Simulation summary

With PET-OMAD-S (machine-learned potential), we obtain for Rh₂Al₃ in P3̄m1, No. 164 an energy relative to the I4/mmm structure of 55.22 meV/atom.

Calculations on rock-salt SnSe in Fm3̄m, No. 225 with MACE-MPA-0 (machine-learned potential) yield an energy relative to the I4/mmm structure of -9.42 meV/atom.

Calculations on HgF in F4̄3m, No. 216 with HSE06+D3(BJ) (remark: doubtful: it includes the strain energy of another functional's geometry) yield an energy relative to the I4/mmm structure of 506.4 meV/atom.

With RPA@PBEsol, we obtain for CrFe₂Ru in P4mm, No. 99 (remark: not the ground state; doubtful: it includes the strain energy of another functional's geometry) an energy relative to the I4/mmm structure of -40.92 meV/atom.